Calculated properties

r²SCAN+rVV10 gives the etch step *Al + *OH + HF(g) + H2O(g) → *Al-F + H2O(g) + H2O(g) (HF turning OH into H2O, with H2O as the proton's relay) on amorphous Al2O3 (7.2 OH/nm²) (1.11 nm² cell) (remark: one patch of a glass that a learned potential made; the surface is metastable, as it has a lower form) a Bader charge of the reacting Al atom at the transition state of 2.58 e and a Bader charge of the reacting F atom at the transition state of -0.80 e.